{"compound": "CaCu5-type SrCu5", "method": "r2SCAN", "ρ(300 K) for 8 nm × 8 nm wire (r2SCAN, SOC-corrected where applicable) [μΩ·cm]": 13.2, "Drude relaxation time at room temperature (r2SCAN, with any spin-orbit correction) [fs]": 13.8, "phonon contribution to the resistivity at 77 K from Ziman's formula with the r2SCAN functional and any spin-orbit coupling (SOC) correction [μΩ·cm]": 1.80, "r2SCAN plasma energy including any spin-orbit correction [eV]": 5.88, "phonon-limited TCR at room temperature (r2SCAN, including any SOC correction) [% per K]": 0.354, "ρ_max/ρ_min over crystal directions": 2.04}
{"compound": "tetragonal ZrMoN", "space_group": "P4/nmm", "method": "r2SCAN", "ρ(300 K) for 8 nm × 8 nm wire (r2SCAN, SOC-corrected where applicable) [μΩ·cm]": 36.4, "Drude relaxation time at room temperature (r2SCAN, with any spin-orbit correction) [fs]": 10.1, "phonon contribution to the resistivity at 77 K from Ziman's formula with the r2SCAN functional and any spin-orbit coupling (SOC) correction [μΩ·cm]": 1.71, "r2SCAN plasma energy including any spin-orbit correction [eV]": 5.01, "phonon-limited TCR at room temperature (r2SCAN, including any SOC correction) [% per K]": 0.423, "resistivity along the most resistive direction divided by that along the least resistive (r²SCAN, any spin-orbit correction included)": 1.15}
{"compound": "tetragonal Tc4Al3", "space_group": "I4/mmm", "method": "r2SCAN", "ρ(300 K) for 8 nm × 8 nm wire (r2SCAN, SOC-corrected where applicable) [μΩ·cm]": 30.7, "Drude relaxation time at room temperature (r2SCAN, with any spin-orbit correction) [fs]": 20.0, "phonon contribution to the resistivity at 77 K from Ziman's formula with the r2SCAN functional and any spin-orbit coupling (SOC) correction [μΩ·cm]": 2.49, "intraband plasma energy at the r2SCAN level [eV]": 3.26, "phonon-limited TCR at room temperature (r2SCAN, including any SOC correction) [% per K]": 0.390, "resistivity along the most resistive direction divided by that along the least resistive (r²SCAN, any spin-orbit correction included)": 5.20}
{"compound": "ZrTiC", "space_group": "C2/m", "method": "r2SCAN", "ρ(300 K) for 8 nm × 8 nm wire (r2SCAN, SOC-corrected where applicable) [μΩ·cm]": 44.2, "Drude relaxation time at room temperature (r2SCAN, with any spin-orbit correction) [fs]": 11.7, "phonon contribution to the resistivity at 77 K from Ziman's formula with the r2SCAN functional and any spin-orbit coupling (SOC) correction [μΩ·cm]": 3.51, "r2SCAN plasma energy including any spin-orbit correction [eV]": 3.39, "phonon-limited (1/ρ)(dρ/dT) at room temperature [% per K]": 0.422, "resistivity along the most resistive direction divided by that along the least resistive (r²SCAN, any spin-orbit correction included)": 2.35}
{"compound": "TiNbC2", "space_group": "R-3m", "method": "r2SCAN", "ρ(300 K) for 8 nm × 8 nm wire (r2SCAN, SOC-corrected where applicable) [μΩ·cm]": 32.7, "Drude relaxation time at room temperature (r2SCAN, with any spin-orbit correction) [fs]": 7.4, "phonon contribution to the resistivity at 77 K from Ziman's formula with the r2SCAN functional and any spin-orbit coupling (SOC) correction [μΩ·cm]": 1.41, "r2SCAN plasma energy including any spin-orbit correction [eV]": 5.92, "phonon-limited (1/ρ)(dρ/dT) at room temperature [% per K]": 0.465, "resistivity along the most resistive direction divided by that along the least resistive (r²SCAN, any spin-orbit correction included)": 1.06}
{"compound": "Y5P4Se", "space_group": "Immm", "method": "r2SCAN", "ρ(300 K) for 8 nm × 8 nm wire (r2SCAN, SOC-corrected where applicable) [μΩ·cm]": 34.7, "Drude relaxation time at room temperature (r2SCAN, with any spin-orbit correction) [fs]": 23.9, "phonon contribution to the resistivity at 77 K from Ziman's formula with the r2SCAN functional and any spin-orbit coupling (SOC) correction [μΩ·cm]": 1.93, "r2SCAN plasma energy including any spin-orbit correction [eV]": 3.40, "phonon-limited TCR at room temperature (r2SCAN, including any SOC correction) [% per K]": 0.389, "ρ_max/ρ_min over crystal directions": 1.61}
{"compound": "cubic LaIn3", "space_group": "Pm-3m", "method": "r2SCAN", "ρ(300 K) for 8 nm × 8 nm wire (r2SCAN, SOC-corrected where applicable) [μΩ·cm]": 34.0, "Drude relaxation time at room temperature (r2SCAN, with any spin-orbit correction) [fs]": 7.6, "phonon-limited electrical resistivity at 77 K from the Ziman formula [μΩ·cm]": 3.87, "r2SCAN plasma energy including any spin-orbit correction [eV]": 5.95, "phonon-limited TCR at room temperature (r2SCAN, including any SOC correction) [% per K]": 0.343, "resistivity along the most resistive direction divided by that along the least resistive (r²SCAN, any spin-orbit correction included)": 1.00}
{"compound": "A15 Mo3Al", "method": "r2SCAN", "ρ(300 K) for 8 nm × 8 nm wire (r2SCAN, SOC-corrected where applicable) [μΩ·cm]": 44.9, "Drude relaxation time at room temperature (r2SCAN, with any spin-orbit correction) [fs]": 13.0, "phonon contribution to the resistivity at 77 K from Ziman's formula with the r2SCAN functional and any spin-orbit coupling (SOC) correction [μΩ·cm]": 2.16, "r2SCAN plasma energy including any spin-orbit correction [eV]": 4.20, "phonon-limited TCR at room temperature (r2SCAN, including any SOC correction) [% per K]": 0.387, "resistivity along the most resistive direction divided by that along the least resistive (r²SCAN, any spin-orbit correction included)": 1.00}